Simulation summary

At the r2SCAN meta-GGA level, CsOs8Si6As2 [P4/mmm] shows an elastic shear modulus of 69 GPa and a Young's modulus of 171 GPa.

At the r2SCAN meta-GGA level, Ca3MgTi2O8 [P21/c] shows an elastic shear modulus of 47 GPa and a Young's modulus of 122 GPa.

At the r2SCAN meta-GGA level, TlV3O9 [C2/c] shows an elastic shear modulus of 15 GPa and a Young's modulus of 37 GPa.

According to r2SCAN meta-GGA, Sr2Al2O5 [Ima2] has an elastic shear modulus of 64 GPa and a Young's modulus of 166 GPa.

At the r2SCAN+rVV10 level, Sr5Pt2CuAgSb4Cl2 [R3m] shows an elastic shear modulus of 26 GPa and a Young's modulus of 66 GPa.

According to r2SCAN meta-GGA, LiGeO2F [Pm] has an elastic shear modulus of 95 GPa and a Young's modulus of 237 GPa.

According to r2SCAN+rVV10, Sc3AsS3 [Pm-3m] has an elastic shear modulus of 62 GPa and a Young's modulus of 151 GPa.

At the r2SCAN meta-GGA level, Pb4PtIr3O14 [Pmna] shows an elastic shear modulus of 95 GPa and a Young's modulus of 241 GPa.